Crystal	Symmetry	System	Method	DOS at E_F [states/(eV atom)]
Ag	Fm-3m	free-standing 0.77 nm diameter [111] nanowire, 19 atoms per repeat	PBEsol on rescaled r2SCAN geometries	0.328